First-principles data

MgCl2·12H2O (space group P21/c) was studied in r²SCAN+rVV10, where its O–H nearest-neighbor distance equals 0.97 Å, its Mg–O nearest-neighbor distance equals 2.05 Å and its H–Cl nearest-neighbor distance equals 2.12 Å.
Within r2SCAN, Co7Ge4 (space group P-6m2) is found to have a Co–Ge nearest-neighbor distance of 2.29 Å and a smallest cobalt–cobalt separation d_min of 2.34 Å.
ordered AuIn0.75Ga0.25 (space group P2/c) was studied in r2SCAN, where its Au–Ga nearest-neighbor distance equals 2.66 Å and its Au–In nearest-neighbor distance equals 2.77 Å.
Within r2SCAN, AlMgCa2 (space group P4/mmm) is found to have a Ca–Al nearest-neighbor distance of 3.24 Å and a Ca–Mg nearest-neighbor distance of 3.41 Å.
BiSc2P (space group P63/mmc) was studied in r2SCAN, where its Sc–P nearest-neighbor distance equals 2.68 Å and its Sc–Bi nearest-neighbor distance equals 3.00 Å.
YCe2Tl3Se6 (space group C2/m) was studied in r²SCAN+rVV10, where its Y–Se nearest-neighbor distance equals 2.88 Å, its Ce–Se nearest-neighbor distance equals 2.97 Å and its Tl–Se nearest-neighbor distance equals 3.29 Å.
Within r2SCAN, ordered Ga0.75Al0.25 (space group Cmmm) is found to have a Ga–Al nearest-neighbor distance of 2.88 Å and a smallest gallium–gallium separation d_min of 2.88 Å.
ErLaS3 (space group Pnma) was studied in r2SCAN, where its Er–S nearest-neighbor distance equals 2.61 Å and its La–S nearest-neighbor distance equals 2.87 Å.
Within r2SCAN, ReTlF6 (space group C2/m) is found to have a Re–F nearest-neighbor distance of 1.88 Å and a Tl–F nearest-neighbor distance of 2.88 Å.
InZnPdMg (space group Pmmm) was studied in r2SCAN, where its Mg–Pd nearest-neighbor distance equals 2.82 Å and its Zn–In nearest-neighbor distance equals 2.82 Å.
Within r²SCAN+rVV10, C10H10AuClN2S2 (space group C2/c) is found to have a N–H nearest-neighbor distance of 1.04 Å, a H–C nearest-neighbor distance of 1.08 Å, a smallest carbon–carbon separation d_min of 1.37 Å, a C–S nearest-neighbor distance of 1.72 Å, a H–Cl nearest-neighbor distance of 2.00 Å and an Au–S nearest-neighbor distance of 2.29 Å.
Sc3TiSb4 (space group Cmmm) was studied in r2SCAN, where its Ti–Sb nearest-neighbor distance equals 2.86 Å and its Sc–Sb nearest-neighbor distance equals 2.91 Å.